Calculated properties

When BaSr2AlO4F [I4/mcm] is calculated with r²SCAN, the rms displacement at 298 K (Ba, c) is 0.074 Å, the rms displacement at 298 K (Ba, perpendicular to c) is 0.085 Å, the rms displacement at 298 K (Sr, c) is 0.077 Å, the rms displacement at 298 K (Sr, perpendicular to c) is 0.072 Å, the rms displacement at 298 K (Al, c) is 0.059 Å and the rms displacement at 298 K (Al, perpendicular to c) is 0.069 Å.

We ran r²SCAN on CuMgP4O12 [C2/c] and found that its rms displacement at 298 K (P, a) is 0.075 Å, its rms displacement at 298 K (P, b) is 0.071 Å, its rms displacement at 298 K (P, c) is 0.081 Å, its rms displacement at 298 K (O, a) is 0.101 Å, its rms displacement at 298 K (O, b) is 0.102 Å and its rms displacement at 298 K (O, c) is 0.104 Å.

We ran r²SCAN on CaLaAlO4 [I4mm] and found that its rms displacement at 298 K (O, c) is 0.082 Å and its rms displacement at 298 K (O, perpendicular to c) is 0.083 Å.

When BaPt2P3 [P21/c] is calculated with r²SCAN, the rms displacement at 298 K (Ba, a) is 0.118 Å, the rms displacement at 298 K (Ba, b) is 0.180 Å, the rms displacement at 298 K (Ba, c) is 0.112 Å, the rms displacement at 298 K (Pt, a) is 0.084 Å, the rms displacement at 298 K (Pt, b) is 0.076 Å and the rms displacement at 298 K (Pt, c) is 0.093 Å.

We ran r²SCAN on tri-alpha-PbO2-type zinc tantalate and found that its rms displacement at 298 K (O, a) is 0.076 Å, its rms displacement at 298 K (O, b) is 0.079 Å and its rms displacement at 298 K (O, c) is 0.075 Å.

We ran r2SCAN+rVV10 on Sr6N2Te3 [I4/mmm] and found that its rms displacement at 298 K (Sr, c) is 0.115 Å, its rms displacement at 298 K (Sr, perpendicular to c) is 0.110 Å, its rms displacement at 298 K (N, c) is 0.102 Å, its rms displacement at 298 K (N, perpendicular to c) is 0.096 Å, its rms displacement at 298 K (Te, c) is 0.099 Å and its rms displacement at 298 K (Te, perpendicular to c) is 0.111 Å.

When NaMgSb [P4/nmm] is calculated with r2SCAN+rVV10, the rms displacement at 298 K (Na, c) is 0.144 Å, the rms displacement at 298 K (Na, perpendicular to c) is 0.191 Å, the rms displacement at 298 K (Mg, c) is 0.130 Å, the rms displacement at 298 K (Mg, perpendicular to c) is 0.109 Å, the rms displacement at 298 K (Sb, c) is 0.111 Å and the rms displacement at 298 K (Sb, perpendicular to c) is 0.108 Å.

We ran r²SCAN on TiTa2C3 [Immm] and found that its rms displacement at 298 K (Ti, a) is 0.056 Å, its rms displacement at 298 K (Ti, b) is 0.054 Å, its rms displacement at 298 K (Ti, c) is 0.055 Å, its rms displacement at 298 K (Ta, a) is 0.048 Å, its rms displacement at 298 K (Ta, b) is 0.050 Å and its rms displacement at 298 K (Ta, c) is 0.048 Å.

We ran r²SCAN on BaLa2IrO6(O2) [P2/m] and found that its rms displacement at 298 K (Ba, a) is 0.085 Å, its rms displacement at 298 K (Ba, b) is 0.075 Å, its rms displacement at 298 K (Ba, c) is 0.112 Å, its rms displacement at 298 K (La, a) is 0.073 Å, its rms displacement at 298 K (La, b) is 0.086 Å and its rms displacement at 298 K (La, c) is 0.063 Å.

When BT4 [Pmmn] is calculated with r²SCAN, the rms displacement at 298 K (O, a) is 0.092 Å, the rms displacement at 298 K (O, b) is 0.084 Å and the rms displacement at 298 K (O, c) is 0.083 Å.

We ran r²SCAN on Cs2LiGaF6 [P-3m1] and found that its rms displacement at 298 K (Cs, c) is 0.178 Å, its rms displacement at 298 K (Cs, perpendicular to c) is 0.135 Å, its rms displacement at 298 K (Li, c) is 0.118 Å, its rms displacement at 298 K (Li, perpendicular to c) is 0.166 Å, its rms displacement at 298 K (Ga, c) is 0.103 Å and its rms displacement at 298 K (Ga, perpendicular to c) is 0.118 Å.

We ran r2SCAN+U on VO2 [I4/m] and found that its rms displacement at 298 K (V, c) is 0.063 Å, its rms displacement at 298 K (V, perpendicular to c) is 0.070 Å, its rms displacement at 298 K (O, c) is 0.071 Å and its rms displacement at 298 K (O, perpendicular to c) is 0.077 Å.

When GeSeS [P2_1/c] is calculated with r2SCAN+rVV10, the rms displacement at 298 K (S, a) is 0.167 Å, the rms displacement at 298 K (S, b) is 0.136 Å and the rms displacement at 298 K (S, c) is 0.120 Å.

We ran r²SCAN on CaH2P2O7 [C2/c] and found that its rms displacement at 298 K (Ca, a) is 0.093 Å, its rms displacement at 298 K (Ca, b) is 0.090 Å, its rms displacement at 298 K (Ca, c) is 0.099 Å, its rms displacement at 298 K (H, a) is 0.164 Å, its rms displacement at 298 K (H, b) is 0.139 Å and its rms displacement at 298 K (H, c) is 0.166 Å.

When CsSr2Cl5 [Immm] is calculated with r2SCAN+rVV10, the rms displacement at 298 K (Cl, a) is 0.153 Å, the rms displacement at 298 K (Cl, b) is 0.138 Å and the rms displacement at 298 K (Cl, c) is 0.132 Å.

We ran r²SCAN on Ag2Ga2SeS3 [C2] and found that its rms displacement at 298 K (Se, a) is 0.142 Å, its rms displacement at 298 K (Se, b) is 0.108 Å, its rms displacement at 298 K (Se, c) is 0.116 Å, its rms displacement at 298 K (S, a) is 0.116 Å, its rms displacement at 298 K (S, b) is 0.112 Å and its rms displacement at 298 K (S, c) is 0.112 Å.